hexagonal Y₃MnAl₃Ge₂ [No. 189]; r2SCAN meta-GGA (remark: doubtful); G$_H$ 66.78 GPa; polycrystalline Young's modulus (Hill) 158.5 GPa; C$_{11}$ 150.1 GPa; C$_{12}$ 42.25 GPa; C$_{13}$ 51.94 GPa; C$_{33}$ 168.6 GPa
Zr3Pt2PdZn3 [P-62m], (10-10) surface, 6.2 Å film; DFT (PBEsol); WF 3.88 eV
trigonal Cr$_2$TaS$_6$ [P-31m]; SCAN+rVV10; average volume per atom 18.8 Å^3/atom
(10-10) hexagonal In$_3$AgRh$_2$La$_3$ surface [P-62m], slab thickness = 13.1 Å; DFT (PBEsol); E$_{surf}$ 1.10 J m⁻²
(10-10) trigonal Nb$_6$CN$_2$ surface [P-31m], slab thickness = 18.4 Å; DFT (PBEsol); WF 3.65 eV
tetragonal Mo$_4$Ta$_3$Ti [P4/mmm]; r²SCAN+SOC; N(E) within ~0.4 eV of E$_F$ 0.987 states/eV per atom
rhombohedral Ni$_3$Co$_3$Ru [R3m]; r2SCAN meta-GGA; N(E) within ~0.2 eV of E$_F$ 1.123 states/eV per atom; electron spin polarization in an energy window around E$_F$ -54.83 %; largest single-site spin moment (m$_{max}$) 1.999 μ_B
rhombohedral Cu$_4$Ag$_5$ [R3], substitutional gold on the silver site (AuAg) (site 1 of 3), doped with 20% gold; DFT (PBEsol); N(E) within ~0.4 eV of E$_F$ 0.285 states/eV per atom
monoclinic FeRbSe$_2$ [C2/c], substitutional chlorine on the selenium site (ClSe), 1 of 16 replaced; HSE06 hybrid DFT; unit-cell edge length a 7.658 Å; unit-cell edge length b 12.32 Å; c lattice constant 5.843 Å; average distance from the dopant site to its 2 nearest neighbors 2.434 Å; relative variation of the volume per atom 0.320 %
monoclinic Cd$_3$Mg$_3$S$_5$Se [Pm], substitutional bismuth on the magnesium site (BiMg) (site 3 of 3), 1 of 6 replaced; HSE06 hybrid DFT (remark: doubtful: it includes the strain energy of another functional's geometry); substitution energy E$_{sub}$ 4.25 eV
tetragonal hafnium oxide, substitutional iron on the hafnium site (FeHf), doped with 6.25% iron; r2SCAN meta-GGA; total spin moment m$_s$ of the cell 4 μ_B; largest single-site spin moment (m$_{max}$) 3.226 μ_B
Mg2Y2AgAu3 [I4mm]; DFT (PBEsol); average volume per atom 20.1 Å^3/atom
Hf₃Rh₂NiInAl₂ [No. 8], Hf_{Al}×, 27-atom cell, from the pure elements; DFT (PBEsol); energy of formation 1.20 eV
trigonal Al$_5$Ga$_3$N$_7$P [P3m1], substitutional silicon on the aluminum site (SiAl) (site 2 of 5), 1 of 15 replaced; HISS (remark: doubtful); total spin moment m$_s$ of the cell 1 μ_B
ZrCuSi [Pnma], (001) surface, 14.4 Å film; vdW-DF3-opt2; theoretical VBM–CBM gap 0.00 eV
orthorhombic Hg$_3$CdS$_2$Te$_2$ [Amm2]; HSE06 hybrid DFT (remark: doubtful: the gap is so narrow that the bands may be inverted); conduction-band effective mass 0.03 m₀
monoclinic MoZrTi$_2$Te$_8$ [P2/m], nanosheet, 2-layer slab; HSE06 hybrid DFT (remark: not the ground state); WF 5.08 eV
monoclinic SrH$_4$O$_2$I$_2$ [C2/m], substitutional selenium on the iodine site (SeI), 1 of 6 replaced; r²SCAN+rVV10; total spin moment m$_s$ of the cell 1 μ_B; largest single-site spin moment (m$_{max}$) 0.588 μ_B
rhombohedral Co$_3$Y$_2$Ge [R-3m], substitutional scandium on the yttrium site (ScY), 1 of 8 replaced; MS0 (remark: doubtful: it includes the strain energy of another functional's geometry); substitution energy E$_{sub}$ -0.37 eV
Bi$_2$AuAs, slab model of the (11-20) surface, approximately 10 Å thick, indexed in the unit cell of the ordered structure; DFT-LDA; WF 4.46 eV
cubic aluminum antimonide [F-43m], substitutional copper on the aluminum site (CuAl), 1 of 27 replaced; DFT (PBEsol); substitution energy E$_{sub}$ 1.45 eV
monoclinic WTa$_2$HfC$_4$ [Cm]; r²SCAN+SOC (remark: doubtful: it includes the strain energy of another functional's geometry); ΔE$_f$ -0.63 eV atom⁻¹
TaCu5 [P4/mmm], (110) surface, 5.7 Å film; r²SCAN+D3(BJ)-ATM+SOC (remark: doubtful: it includes the strain energy of another functional's geometry); E$_{surf}$ 2.22 J m⁻²
tetragonal Sn$_2$Mg$_6$Ba [P4/mmm], substitutional aluminum on the magnesium site (AlMg) (14-fold site), 1 of 24 replaced; r2SCAN meta-GGA (remark: doubtful); substitution energy E$_{sub}$ 0.33 eV